Simulation summary

According to HSE06+D3(BJ), W2Se3Te (P1) has a computed widest gap near the Fermi level of 1.120 eV and a computed gap between filled and empty levels of 1.120 eV.

At the PET-OMat-S (machine-learned potential) level, a substitutional Si impurity at the Al site (Si_Al) in L21 AlCo2Ti (1 out of 8) shows a substitution energy of -0.33 eV.

At the r²SCAN+SOC level, ZnCuY2As2O2 (P-4m2, #115) shows a density of states within about 0.4 eV of the Fermi level of 0.201 states/eV per atom.

According to N12, a neutral Al vacancy (V_Al) in AlCrF6 (R-3, #148) (pure-element reservoirs, 32-atom supercell) (remark: doubtful: it includes the strain energy of another functional's geometry) has a defect formation energy of 11.58 eV.

According to LDA, the (010) Al3GaInSb5 surface (Imm2, #44) (slab thickness = 8.8 Å) has a computed band gap of 0.70 eV.

At the PBEsol level, a substitutional Al impurity at the Mn site (Al_Mn) in Heusler GaMnCo2 (Fm-3m, #225) (1 out of 8) shows a substitution energy of -0.76 eV.

According to LDA, In3Se (R-3m, #166) has a density of states within about 0.4 eV of the Fermi level of 0.404 states/eV per atom.

According to HSE06, a neutral Cu vacancy (V_Cu) (site 3 of 3) in Sn2Cu9Mg (C2/m, #12) (pure-element reservoirs, 36-atom supercell) (remark: doubtful: it includes the strain energy of another functional's geometry) has a defect formation energy of 0.79 eV.

At the optB88-vdW level, In substituting for Ga in Hf2GaC (P63/mmc) (1 in 8) shows a density of states within about 0.4 eV of the Fermi level of 0.312 states/eV per atom.

According to PBEsol, Pt5Co2Mn (Fmm2, #42) has an energy of formation of -0.11 eV/atom.

According to WC, a neutral Y vacancy in YSc2ZrSb2 (I4mm) (30-atom cell, from the pure elements) (remark: doubtful: it includes the strain energy of another functional's geometry) has a defect formation energy of 3.02 eV.

At the SevenNet-0+D3(BJ) (machine-learned potential) level, Zn3Sr3BaF14 (P31m, #157) shows a bulk modulus of 68 GPa.

At the HSE06 level, Ni2Zn10Ag15Au6 (C2/m, #12) (middle impurity pair) (remark: doubtful: it includes the strain energy of another functional's geometry) shows an interaction energy of the pair (negative for attraction) of 0.075 eV.

At the GW (G0W0@r²SCAN) level, the (001) surface plane of silver metaborate (AgBO2) (C2/c, #15) (slab thickness = 7.6 Å) shows a computed smallest direct gap of 5.013 eV.

According to PBEsol, the (110) surface of LuPb2 (I4/mmm) (10.9 Å film) has a density of states within about 0.2 eV of the Fermi level of 0.905 states/eV per atom.

According to SG4, a neutral Ba antisite on the Ca site (Ba_Ca) in CaSrBa2 (F-43m, #216) (periodic cell with 32 atoms) has a density of states within about 0.4 eV of the Fermi level of 1.397 states/eV per atom.

At the r2SCAN level, a substitutional Cu impurity at the Pd site (Cu_Pd) (site 1 of 3) in Pd5Ca6 (C2/m, #12) (1 out of 15) shows a density of states within about 0.4 eV of the Fermi level of 0.370 states/eV per atom.

According to HISS, a substitutional Ga impurity at the In site (Ga_In) (4-fold site) in In2Pt2Sr (P-1, #2) (1 out of 12) has a density of states within about 0.4 eV of the Fermi level of 0.379 states/eV per atom.

At the SevenNet-0 (machine-learned potential) level, W5Ti2C3N4 (P3m1, #156) shows a bulk modulus of 379 GPa.

At the r²SCAN+D3(BJ)-ATM level, a neutral Se vacancy (site 1 of 4) in SnPtSe4 (P-3m1) (48-atom cell) shows a computed gap between filled and empty levels of 0.000 eV.

According to rev-vdW-DF2, a neutral Se interstitial in Hf3ZrSe6Te2 (P2/m) (24-atom cell, from the pure elements) (remark: doubtful: it includes the strain energy of another functional's geometry) has a defect formation energy of 1.78 eV.

At the HSE06 level, a neutral Se vacancy (site 5 of 6) in MgCd2Zn3Se6 (P3m1) (36-atom cell) shows a computed widest gap near the Fermi level of 1.831 eV and a computed gap between filled and empty levels of 1.831 eV.

According to HSE06+D3, GaAgP2S6 (C2, #5) has a median energy of the optical transitions of 7.036 eV.

According to HSE06, Bi2Ge2O7 (C2/m, #12) has an energy of formation of -1.46 eV/atom.